First-principles data

At the transition-state theory on r2SCAN+rVV10 level, the reaction [C2H3O2]* + Ru(tmm)(CO)3 → [C2H3O2]Ru(tmm)(CO)2* + CO (Ru(tmm)(CO)3 = tricarbonyl(trimethylenemethane)ruthenium) at a full inhibitor layer of acetic acid (bound by AcOH + OH* → C2H3O2* + H2O; 4.1 per nm²) on amorphous MoO3 with an OH density of 4.1 nm⁻², as a model of native Mo oxide (supercell area 1.46 nm², p_gas = 10 Pa) (remark: not checked against measurements; a structure isn't fully relaxed; from a constrained structure, not a true saddle; one patch of a glass that a learned potential made; the reference layer relaxed to a lower form; with estimated vibrations) shows a log₁₀ of the Arrhenius prefactor for the surface reaction starting from the adsorbed state, in s⁻¹, at 250 °C of 14.0 and a decadic logarithm of the rate coefficient in s⁻¹ for reaction out of the adsorbed state at 250 °C of -3.4.
According to transition-state theory on r2SCAN+rVV10, the reaction HfCp2Me2 → C12H15Hf* + H* (by C-H scission; HfCp2Me2 = bis(cyclopentadienyl)dimethylhafnium) at a full inhibitor layer of acetic acid (bound by AcOH → C2H3O2* + ½ H2; 7.6 per nm²) on bare Ru(0001) surface (supercell area 1.57 nm², p_gas = 10 Pa) (remark: not checked against measurements; a surface atom is drawn up, over an unknown barrier; from a constrained structure, not a true saddle; the inhibitors move aside, over an unknown barrier; with estimated vibrations) has a log₁₀ of the Arrhenius prefactor for the surface reaction starting from the adsorbed state, in s⁻¹, at 250 °C of 10.6 and a decadic logarithm of the rate coefficient in s⁻¹ for reaction out of the adsorbed state at 250 °C of -45.6.
At the transition-state theory on r2SCAN+rVV10 level, the reaction AlEt3 → C6H14Al* + H* (by C-H scission; AlEt3 = triethylaluminium) at a full inhibitor layer of aniline (bound by aniline → C6H6N* + ½ H2; 2.7 per nm²) on bare W(110) surface (supercell area 1.48 nm², p_gas = 10 Pa) (remark: not checked against measurements; an unconfirmed saddle; the inhibitors move aside, over an unknown barrier; with estimated vibrations) shows a log₁₀ of the Arrhenius prefactor for the surface reaction starting from the adsorbed state, in s⁻¹, at 250 °C of 13.0 and a decadic logarithm of the rate coefficient in s⁻¹ for reaction out of the adsorbed state at 250 °C of -2.7.
At the transition-state theory on r2SCAN+rVV10 level, the reaction RuCpEt(CO)2 → Ru(C5H5)Et(CO)* + CO* (RuCpEt(CO)2 = dicarbonyl(cyclopentadienyl)(ethyl)ruthenium) at a full inhibitor layer of aniline (bound by aniline → C6H6N* + ½ H2; 4.5 per nm²), less one molecule per cell, on bare TiN(100) (1.78 nm² cell, gas at 10 Pa) (remark: not checked against measurements; from a constrained structure, not a true saddle; with estimated vibrations) shows a log₁₀ of the Arrhenius prefactor for the surface reaction starting from the adsorbed state, in s⁻¹, at 250 °C of 13.1 and a decadic logarithm of the rate coefficient in s⁻¹ for reaction out of the adsorbed state at 250 °C of -8.8.
According to transition-state theory on r2SCAN+rVV10, the reaction [C4H9S]* + Ru(tmm)(CO)3 → [C4H9S]Ru(tmm)(CO)2* + CO (Ru(tmm)(CO)3 = tricarbonyl(trimethylenemethane)ruthenium) at a full inhibitor layer of butanethiol (bound by BuSH → C4H9S* + ½ H2; 6.1 per nm²), less one molecule per cell, on bare Cu(111) (1.48 nm² cell, gas at 10 Pa) (remark: not checked against measurements; a higher saddle may lie on the way; from a constrained structure, not a true saddle; with estimated vibrations) has a log₁₀ of the Arrhenius prefactor for the surface reaction starting from the adsorbed state, in s⁻¹, at 250 °C of 12.6, a decadic logarithm of the rate coefficient in s⁻¹ for reaction out of the adsorbed state at 250 °C of -15.1 and a log10 of the reaction probability per impingement at T = 250 °C of -28.3.
At the transition-state theory on r2SCAN+rVV10 level, the reaction Ru(tmm)(CO)3 → Ru(tmm)(CO)2* + CO (Ru(tmm)(CO)3 = tricarbonyl(trimethylenemethane)ruthenium) at a full inhibitor layer of butanethiol (bound by BuSH + F* → C4H9S* + HF; 4.2 per nm²) on a-HfO2 (F coverage: 6.7 nm⁻²) (supercell area 1.19 nm², p_gas = 10 Pa) (remark: not checked against measurements; a higher saddle may lie on the way; a surface atom is drawn up, over an unknown barrier; an unconfirmed saddle; one patch of a glass that a learned potential made; the slab has a lower form; with estimated vibrations) shows a log₁₀ of the Arrhenius prefactor for the surface reaction starting from the adsorbed state, in s⁻¹, at 250 °C of 12.7 and a decadic logarithm of the rate coefficient in s⁻¹ for reaction out of the adsorbed state at 250 °C of -17.7.
At the transition-state theory on r2SCAN+rVV10 level, the reaction HfCl4 → HfCl3* + Cl* at a full inhibitor layer of (dimethylamino)trimethylsilane (bound by SiMe3(NMe2) → SiC3H9* + C2H6N*; 0.7 per nm²) on dried amorphous SiO2, with strained, exposed Si and 1.4 free OH per nm² (1.45 nm² cell, gas at 10 Pa) (remark: not checked against measurements; one patch of a glass that a learned potential made; the slab has a lower form; with estimated vibrations) shows a log₁₀ of the Arrhenius prefactor for the surface reaction starting from the adsorbed state, in s⁻¹, at 250 °C of 13.1 and a decadic logarithm of the rate coefficient in s⁻¹ for reaction out of the adsorbed state at 250 °C of 5.0.